First-principles data

Formula  Space group  Method  Result
AuCo₃Si₆  R-3m  r2SCAN  shortest Co–Si bond length 2.28 Å; shortest Co–Au bond length 2.55 Å
ordered K₁.₅Na₀.₅PaSe₃  C2/m  r2SCAN+rVV10  shortest Pa–Se bond length 2.71 Å; shortest Na–Se bond length 3.03 Å; shortest K–Se bond length 3.23 Å
Ca2MnO3Cl  P4/nmm  r2SCAN+U+rVV10  shortest Mn–O bond length 1.89 Å; shortest Ca–O bond length 2.21 Å; shortest Ca–Cl bond length 2.90 Å
TlIn2PuCl6  P21/c  r2SCAN+U  shortest Pu–Cl bond length 2.73 Å; shortest In–Cl bond length 3.03 Å; shortest Tl–Cl bond length 3.19 Å